Computed values

| Compound | Case | Method | Remark | Result |
|---|---|---|---|---|
| amorphous SiO2 with 4.1 OH per nm² | tricarbonyl(cycloheptatriene)molybdenum adsorbed on a full inhibitor layer of butylphosphonic acid (bound by BuPO3H2 + OH* → PC4H10O3* + H2O; 3.4 per nm²), 1.45 nm² cell | transition-state theory on optB88-vdW//r²SCAN+rVV10 | not checked against measurements; one patch of a glass that a learned potential made; the slab has a lower form; with estimated vibrations | Arrhenius E_des for intact molecular desorption at 250 °C 0.75 eV; log10 of the molecular desorption rate constant in s⁻¹ at 150 °C 9.0; log10 of the molecular desorption rate constant in s⁻¹ at 250 °C 10.7; log10 of the molecular desorption rate constant in s⁻¹ at 350 °C 11.8 |
| amorphous Si3N4 with 4.3 NH2 and 4.3 NH per nm² | H2O adsorbed on a full inhibitor layer of acetic acid (bound by AcOH + NH2* → C2H3O2* + NH3; 4.3 per nm²), 1.16 nm² cell | transition-state theory on HSE06-D3(BJ)//r²SCAN+rVV10 | r2SCAN+rVV10 missed its lab check on layers' densities and losses; one patch of a glass that a learned potential made; the slab has a lower form | Arrhenius E_des for intact molecular desorption at 250 °C 0.45 eV; log10 of the molecular desorption rate constant in s⁻¹ at 150 °C 10.5; log10 of the molecular desorption rate constant in s⁻¹ at 250 °C 11.6; log10 of the molecular desorption rate constant in s⁻¹ at 350 °C 12.2; log10 of the molecular desorption rate constant in s⁻¹ at 450 °C 12.7 |
| pristine W(110) | 1,3-dimethylimidazol-2-ylidene adsorbed, 1.13 nm² cell | transition-state theory on r²SCAN+rVV10 | - | Arrhenius E_des for intact molecular desorption at 250 °C 4.07 eV; base-10 logarithm of the Arrhenius A factor for non-dissociative desorption in s⁻¹ at 250 °C 19.4; log10 of the molecular desorption rate constant in s⁻¹ at 150 °C -29.2; log10 of the molecular desorption rate constant in s⁻¹ at 250 °C -19.9; log10 of the molecular desorption rate constant in s⁻¹ at 350 °C -13.6; log10 of the molecular desorption rate constant in s⁻¹ at 450 °C -9.1 |